Within PET-OMAD-S (machine-learned potential), PtPdSiGe (Pc, monoclinic) (superlattice with 2/2 periodicity) is found to have a K_0 of 156 GPa.